Simulation summary

Within r²SCAN, BaC2 (space group C2/m, #12) (on the lattice of CaC2) is found to have a harmonic average of the effective mass of holes over crystal directions of 1.184 m0.
MgHg2Zn3Te6 (space group P3m1) was studied in evGW0@PBEsol, where its calculated band gap equals 1.07 eV.
Within r²SCAN, Pd4Co2Fe2As3P (space group Fmm2, #42) (+3.6% shear strain between [010] and [001]) is found to have an average nearest-neighbor distance of 2.278 Å, a smallest first-neighbour distance of phosphorus of 2.175 Å and a longest center-to-vertex distance in the P coordination polyhedron of 2.315 Å.
Within GGA-PBEsol, T′-CuLa2O4 (+1.2% shear strain between [100] and [001]) (remark: doubtful) is found to have a τ of 0.570 GPa.
Within GGA-PBEsol, NiRu7W2 (space group P3m1, #156) is found to have a lowest optical phonon frequency at Γ (imaginary shown as negative) of 45.04 1/cm.
Mn2Zr2CSi2 (space group I4/mmm) was studied in SevenNet-l3i5 (machine-learned potential) (remark: without LO-TO splitting), where its highest-frequency Γ mode without LO–TO splitting equals 620 1/cm.
MnNi5Cu6 (space group Immm) was studied in SevenNet-0 (machine-learned potential), where its formation energy per atom equals 0.03 eV per atom.
Within r2SCAN+D3(BJ), SnH3BrClF (space group Pnma) is found to have a formation energy per atom of -0.39 eV per atom.
Cs4RbAuO2Se (space group P4/mmm) was studied in AM05, where its C33 equals 51.76 GPa, its C44 equals 6.27 GPa, its Poisson's ratio from the Hill-averaged bulk and shear moduli equals 0.317, its polycrystalline longitudinal sound velocity equals 2.656 km/s, its aggregate shear-wave velocity VS equals 1.375 km/s and its Debye temperature from elastic constants equals 139.1 K.
Within r²SCAN, ordered InSe0.5S0.5 (space group P2/m, #10) (remark: doubtful: it relaxed to a cell whose proportions differ from the given one's by over 8%) is found to have a calculated minimum direct band gap of 1.863 eV.
Pd2PtCo (space group I-4m2, #119) was studied in r²SCAN (remark: doubtful), where its density of states within about 0.2 eV of the Fermi energy equals 1.052 states/eV per atom and its ⟨vF⟩ equals 2.814 10⁵ m/s.
Within r²SCAN, PbSn4Se5 (space group I4/m, #87) (-1.2% uniaxial strain along [100]) is found to have a unit-cell edge length c of 6.056 Å, a ρ_calc of 6.488 g cm⁻³, an average nearest-neighbor distance of 2.982 Å, a smallest first-neighbour distance of tin of 2.961 Å, a longest center-to-vertex distance in the Sn coordination polyhedron of 3.034 Å and a mean lateral strain ε_lat of 0.247 %.